DFT results

PBEsol gives a Si dopant on a C site (Si_C) in C1 Mo3 N3 Ta1 [P3m1, No. 156] (on 1 of 4 sublattice sites) (remark: doubtful: the average over energy may be far from the value at the Fermi level itself, and can even change the other way) a near-Fermi-level density of states (DOS, window half-width ≈ 0.4 eV) of 0.333 states/eV per atom.
r2SCAN gives a neutral Hf vacancy (V_Hf) (site 4 of 4) in C2 Hf3 N2 Ti1 [C2/m, No. 12] (supercell size: 48 atoms) a near-Fermi-level density of states (DOS, window half-width ≈ 0.4 eV) of 0.244 states/eV per atom.
PBEsol predicts that Pd4 Sb4 Sr3 [Pmmm, No. 47] has a near-Fermi-level density of states (DOS, window half-width ≈ 0.4 eV) of 0.359 states/eV per atom.
HSE06 predicts that a Sc dopant on a Hf site (Sc_Hf) in full-Heusler HfNi₂Sn (on 1 of 8 sublattice sites) has a near-Fermi-level density of states (DOS, window half-width ≈ 0.4 eV) of 0.331 states/eV per atom.
r2SCAN predicts that a Mn dopant on an Al site (Mn_Al) in A15 V₃Al (on 1 of 8 sublattice sites) (remark: doubtful) has a near-Fermi-level density of states (DOS, window half-width ≈ 0.4 eV) of 1.108 states/eV per atom, a net magnetic moment of the simulation cell (spin only) of 10.88 Bohr magnetons and a maximum atom-resolved spin moment of 2.411 Bohr magnetons.
PBEsol gives a Zr dopant on a Hf site (Zr_Hf) in Hf2 Mo1 Pt1 [Fm3̄m, No. 225] (with 12.5% zirconium) a near-Fermi-level density of states (DOS, window half-width ≈ 0.4 eV) of 0.426 states/eV per atom.
revTPSS gives a Sc dopant on an Yb site (Sc_Yb) in inverse perovskite Yb₃PbO (with 16.7% scandium) a near-Fermi-level density of states (DOS, window half-width ≈ 0.4 eV) of 0.451 states/eV per atom.
LAK gives a neutral Al-on-Ti antisite (Al_Ti) (next to 4 Al, 6 Nb and 4 Ti) in Al2 Nb2 Ti3 [R3̄m, No. 166] (supercell size: 28 atoms) a near-Fermi-level density of states (DOS, window half-width ≈ 0.4 eV) of 0.844 states/eV per atom.
HSEsol predicts that a neutral Pt-on-Al antisite (Pt_Al) (4-fold site) in Al2 Ca1 Pd1 Pt1 [P4/nmm, No. 129] (supercell size: 30 atoms) has a near-Fermi-level density of states (DOS, window half-width ≈ 0.4 eV) of 0.364 states/eV per atom.
TASK predicts that a W dopant on a Mo site (W_Mo) (8-fold site) in Mo3 Nb4 Ru7 [P2/m, No. 10] (on 1 of 6 sublattice sites) has a near-Fermi-level density of states (DOS, window half-width ≈ 0.4 eV) of 0.564 states/eV per atom.
HSE06 predicts that As3 La8 Pt1 Te4 [R3̄m, No. 166] has a near-Fermi-level density of states (DOS, window half-width ≈ 0.4 eV) of 0.513 states/eV per atom.
r2SCAN predicts that a neutral Pd vacancy (V_Pd) (11-fold site) in Nb1 Pd5 Zn1 [P4/mmm, No. 123] (supercell size: 28 atoms) has a near-Fermi-level density of states (DOS, window half-width ≈ 0.4 eV) of 0.246 states/eV per atom.
rVV10 predicts that Ge11 Sn1 [R3, No. 146] has a near-Fermi-level density of states (DOS, window half-width ≈ 0.4 eV) of 0.084 states/eV per atom.
OFR2 predicts that a neutral Al vacancy (V_Al) (next to 4 Al, 2 Ir and 6 Pt) in Al3 Ir1 Pt2 [I4/mmm, No. 139] (supercell size: 24 atoms) has a near-Fermi-level density of states (DOS, window half-width ≈ 0.4 eV) of 0.226 states/eV per atom.
rMS-RPBEl gives a neutral Ba vacancy (V_Ba) (site 2 of 2) in Ba3 Cr2 Nb1 O9 [P3̄m1, No. 164] (supercell size: 30 atoms) a near-Fermi-level density of states (DOS, window half-width ≈ 0.4 eV) of 0.336 states/eV per atom, a degree of spin polarisation around EF of -18.20 %, a net magnetic moment of the simulation cell (spin only) of 0.688 Bohr magnetons and a maximum atom-resolved spin moment of 2.692 Bohr magnetons.
rMS-RPBEl gives a Pt dopant on a Pd site (Pt_Pd) (site 2 of 3) in Nb1 Pd5 [C2/m, No. 12] (with 5% platinum) a near-Fermi-level density of states (DOS, window half-width ≈ 0.4 eV) of 0.787 states/eV per atom.